gas-phase dissociative electron attachment e⁻ + La(iPr-fmd)2 → La(iPr-fmd)⁻ + iPr-fmd, iPr-fmd: N,N'-diisopropylformamidinato by r2SCAN-D4//ωB97X-D3(BJ) (remark: not checked against measurements) => Eth (thermochemical, 0 K) 4.12 eV
zinc-blende AlAs (F-43m), S on As's site, charge +1, no free-carrier scattering, 1e20 defects/cm³ by PBEsol (partly with r2SCAN force constants) + T-matrix and Boltzmann transport (remark: the same calculation in r2SCAN missed its lab check on dopants that give free carriers; the defect's scattering is probably a little low) => κL (300 K, defect IFC perturbation only) 61.7 W/mK